First-principles data

- amorphous SiO2 with 4.1 OH per nm², reaction O-H* + Si(NCO)4 → O-Si(NCO)3* + HNCO at a full inhibitor layer of (dimethylamino)trimethylsilane (bound by SiMe3(NMe2) + H* → SiC3H9* + C2H7N; 2.8 per nm²), 1.45 nm² cell, gas at 10 Pa: transition-state theory on rev-vdW-DF2//r²SCAN+rVV10 (remark: not checked against measurements; one patch of a glass that a learned potential made; the slab has a lower form; with estimated vibrations) log10 of the net rate per site in s⁻¹, ignoring competing reactions (150 °C) -27.5, log10 of the net rate per site in s⁻¹, ignoring competing reactions (250 °C) -23.0, log10 of the net rate per site in s⁻¹, ignoring competing reactions (350 °C) -19.9
- pristine Cu(111), reaction Ru(EtCp)2 → C14H17Ru* + H* (by C-H scission; Ru(EtCp)2 = bis(ethylcyclopentadienyl)ruthenium) at a full inhibitor layer of isopropanol (bound by iPrOH → C3H7O* + ½ H2; 3.4 per nm²), less one molecule per cell,, 1.48 nm² surface unit cell, gas-phase pressure of 10 Pa: transition-state theory on r²SCAN+rVV10 (remark: not checked against measurements; assumes that the H is carried off; the inhibitors move aside, over an unknown barrier; with estimated vibrations) log10 of the net rate per site in s⁻¹, ignoring competing reactions (150 °C) -3.0, log10 of the net rate per site in s⁻¹, ignoring competing reactions (250 °C) -2.5, log10 of the net rate per site in s⁻¹, ignoring competing reactions (350 °C) -2.2